Task: estimate the HSE06 result for ordered Ba1.5Sr1.5LaIn4 in I4/mmm (remark: doubtful: the cell and its end members may not have kept one structure).
Answer: E_mix (ref. Sr3LaIn4 and Ba3LaIn4, both P4/mmm) 1.512 meV atom⁻¹

Task: estimate the HSEsol result for ordered Ba2.5Sr0.5LaIn4 in I4/mmm (remark: doubtful: the cell and its end members may not have kept one structure).
Answer: E_mix (ref. Sr3LaIn4 and Ba3LaIn4, both P4/mmm) -5.005 meV atom⁻¹